First-principles data

When a sheet of Janus SnSSe (P3m1) (3 layers) is calculated with PBE+D3(BJ) (remark: doubtful), the ionization energy is 6.4 eV.
We ran HSE06@PBE on the (111) surface of antifluorite Li2O (13.4 Å film) and found that its ionization energy is 5.2 eV.
We ran LAK on the (11-20) surface of BeZn2S3 (P3m1, #156) (7.3 Å film) and found that its ionization energy is 6.6 eV.
We ran WC on the (0001) surface of β-Si3N4 (5.9 Å film) and found that its ionization energy is 6.2 eV.
When a sheet of alpha-As2Te3 (C2/m, #12) (1 layer) is calculated with r²SCAN, the ionization energy is 4.8 eV.
Experimentally, the (110) surface of GaSb (F-43m) has an ionisation energy of 4.76 eV (single crystal, (110) face, photoelectric threshold). We ran PBE on the (110) surface of zinc-blende GaSb (F-43m, #216) (13.2 Å film) and found that its ionization energy is 4.5 eV.
When the (0001) surface of phenacite-type Ge3N4 (6.2 Å film) is calculated with r²SCAN, the ionization energy is 6.4 eV.
When the (010) surface of Ge2SiN4 (P2_1/m, #11) (4.6 Å film) is calculated with PBEsol, the ionization energy is 6.0 eV.
When a sheet of CdZnCl4 (C2/m, #12) (3 layers) is calculated with RPBE+D3, the ionization energy is 7.7 eV.
As measured, SiO2 (amorphous) has an ionisation energy of 9.4 eV. When the (0001) surface of low quartz (SiO2) (10.9 Å film) is calculated with r2SCAN+rVV10, the ionization energy is 8.7 eV.
We ran PBEsol on the (11-20) surface of Li4Cl3Br (R-3m) (7.4 Å film) and found that its ionization energy is 6.2 eV.
When the (100) surface of AlTaO4 (C2/m, #12) (5.8 Å film) is calculated with HSE06@PBE, the ionization energy is 8.9 eV.